First-principles data

PBE run on fluorite-type silicon(IV) oxide (remark: doubtful: it includes the strain energy of another functional's geometry) finished: energy relative to the C2221 phase = 1221 meV/atom